## amorphous SiO2 with 4.1 OH per nm², tris(methylcyclopentadienyl)yttrium adsorbed on a full inhibitor layer of (dimethylamino)trimethylsilane (bound by SiMe3(NMe2) + H* → SiC3H9* + C2H7N; 2.8 per nm²), less one molecule per cell,, 1.45 nm² cell
transition-state theory on ωB97M-V//r²SCAN+rVV10 results
remark: not checked against measurements; one patch of a glass that a learned potential made; the slab has a lower form; with estimated vibrations
activation energy for molecular desorption from the Arrhenius equation at 250 °C: 0.97 eV
common logarithm of k_des in s⁻¹ for the molecularly adsorbed species leaving intact at 150 °C: 6.7
common logarithm of k_des in s⁻¹ for the molecularly adsorbed species leaving intact at 250 °C: 8.9
common logarithm of k_des in s⁻¹ for the molecularly adsorbed species leaving intact at 350 °C: 10.4

## amorphous HfO2 surface with an OH density of 6.7 nm⁻², tetrakis(dimethylamido)hafnium adsorbed on a full inhibitor layer of 1-octanethiol (bound by OctSH + OH* → C8H17S* + H2O; 4.2 per nm²), 1.19 nm² supercell
rev-vdW-DF2//r²SCAN+rVV10 results
remark: not checked against measurements; one patch of a glass that a learned potential made
E_ads of the molecule (negative = bound): -0.58 eV

## bare (0001) face of ruthenium, reaction Ru(EtCp)2 → C14H17Ru* + H* (by C-H scission; Ru(EtCp)2 = bis(ethylcyclopentadienyl)ruthenium) at a full inhibitor layer of chlorotrimethylsilane (bound by SiMe3Cl → SiC3H8Cl* + ½ H2; 2.5 per nm²), less one molecule per cell,, 1.57 nm² supercell
r²SCAN+rVV10 results
remark: not checked against measurements; the inhibitors move aside, over an unknown barrier
energy of the transition state with respect to the separated reactants: -0.19 eV
energy barrier with respect to the adsorbed state: 0.30 eV
change in transition-state energy due to the inhibitor (inhibited − uninhibited, most favorable site on each): 2.11 eV
ΔE_r for forming the adsorbed products from the non-interacting reactants: -0.86 eV

## bare c-TaN(100) (distorted), reaction pyridine → C5H4N* + H* (by C-H scission, on the surface's metal atoms), 1.54 nm² supercell
r²SCAN+rVV10 results
remark: a structure isn't fully relaxed; the ideal slab's distortion is peculiar to this cell
Bader charge on the reacting Ta atom in the transition state: 2.02 e
Bader charge on the reacting C atom in the transition state: 0.17 e
Bader charge on the reacting H atom in the transition state: -0.19 e

## NiSi(010) (bare, space group Pnma, shortest axis b), reaction MoO2Cl2 → MoO2Cl2* (between the inhibitors) at a full inhibitor layer of butanethiol (bound by BuSH → C4H9S* + H*; 4.4 per nm²), less one molecule per cell,, 1.13 nm² periodic slab, gas held at 10 Pa
transition-state theory on optB88-vdW//r²SCAN+rVV10 results
remark: not checked against measurements; from a constrained structure, not a true saddle; other bonds change too; the reference layer relaxed to a lower form; the slab has a lower form; the top may be a constrained point on the way into the layer; with estimated vibrations
lg(r_net / s⁻¹) per site, competing pathways excluded, T = 250 °C: 1.8
lg(r_net / s⁻¹) per site, competing pathways excluded, T = 400 °C: 0.7
lg(r_net / s⁻¹) per site, competing pathways excluded, T = 550 °C: -2.0

## Mo(110), with half a layer of O in threefold hollows (2×1), reaction Hf(NMe2)4 → C8H23HfN4* + H* (by C-H scission, on the surface's metal atoms; Hf(NMe2)4 = tetrakis(dimethylamido)hafnium) at a full inhibitor layer of butanethiol (bound by BuSH → C4H9S* + ½ H2; 5.0 per nm²), less one molecule per cell,, 1.82 nm² cell, gas at 10 Pa
transition-state theory on r²SCAN+rVV10 results
remark: not checked against measurements; an unconfirmed saddle; the inhibitors move aside, over an unknown barrier; the reference layer relaxed to a lower form; with estimated vibrations
Arrhenius parameter E_a for the rate constant from the adsorbed state at 250 °C: 1.49 eV
base-10 logarithm of the Arrhenius A factor for reaction from the adsorbed precursor state in s⁻¹ at 250 °C: 7.8
decadic logarithm of the rate coefficient in s⁻¹ for reaction out of the adsorbed state at 250 °C: -6.6
log10 of the fraction of impinging molecules that react at 250 °C: -19.9

## clean TiN(100) surface, reaction Si2Cl6 → Si(SiCl3)Cl2* + Cl* at a full inhibitor layer of butanethiol (bound by BuSH → C4H9S* + ½ H2; 5.6 per nm²), 1.78 nm² periodic slab, gas held at 10 Pa
transition-state theory on optB88-vdW//r²SCAN+rVV10 results
remark: not checked against measurements; from a constrained structure, not a true saddle; the final products' energy is unknown; the reference layer relaxed to a lower form; with estimated vibrations
lg(r_net / s⁻¹) per site, competing pathways excluded, T = 250 °C: -31.3
lg(r_net / s⁻¹) per site, competing pathways excluded, T = 400 °C: -24.6
lg(r_net / s⁻¹) per site, competing pathways excluded, T = 550 °C: -20.3

## W(110), with half a layer of O in threefold hollows (2×1), reaction [C6H6N]* + HfCl4 → Cl* + [C6H6N]HfCl3 at a full inhibitor layer of aniline (bound by aniline → C6H6N* + ½ H2; 3.5 per nm²), 1.70 nm² cell, gas at 10 Pa
transition-state theory on r²SCAN+rVV10 results
remark: not checked against measurements; from a constrained structure, not a true saddle; the top may be a constrained point on the way into the layer; with estimated vibrations
Arrhenius parameter E_a for the rate constant from the adsorbed state at 250 °C: 1.46 eV
base-10 logarithm of the Arrhenius A factor for reaction from the adsorbed precursor state in s⁻¹ at 250 °C: 12.7
decadic logarithm of the rate coefficient in s⁻¹ for reaction out of the adsorbed state at 250 °C: -1.4
log10 of the fraction of impinging molecules that react at 250 °C: -14.6